r2SCAN+rVV10 and r2SCAN run on LiBrO4·3H2O [P63mc] finished: position of the strongest Raman peak = 816 cm⁻¹, percentage share of the strongest Raman line in the spectrum's area = 37, scattering efficiency of the strongest Raman line = 230 ×10⁻⁹ per cm per sr, Raman scattering efficiency integrated over the whole spectrum = 610 ×10⁻⁹ per cm per sr, isotropic average of the electronic dielectric tensor = 2.46
r²SCAN run on Ca2Ta2O7 [Cmc21] finished: position of the strongest Raman peak = 821 cm⁻¹, percentage share of the strongest Raman line in the spectrum's area = 16, scattering efficiency of the strongest Raman line = 130 ×10⁻⁹ per cm per sr, Raman scattering efficiency integrated over the whole spectrum = 830 ×10⁻⁹ per cm per sr, isotropic average of the electronic dielectric tensor = 4.17